## FrAgCu<sub>2</sub>Se<sub>2</sub> (C2/m)
r2SCAN+D3(BJ)-ATM results
mean electronic dielectric constant ε<sub>∞</sub>: 4.948
isotropically averaged refractive index n(λ → ∞): 2.224

## Mg6CuAg (I4/mmm)
PET-OMat-S (machine-learned potential) results
remark: without LO-TO splitting
ω<sub>max</sub>(Γ): 244 cm⁻¹

## SrMoO<sub>4</sub> (Cmcm)
HSE06 results
calculated E<sub>g</sub> (direct): 5.418 eV

## FeNiCu<sub>2</sub> (P4mm)
PBEsol results
atomic volume: 11.0 Å³ per atom